Si: the Si(001) surface with 4 N and 2 H added, structure 9a5bde by PBEsol -> E − E_start -0.95 eV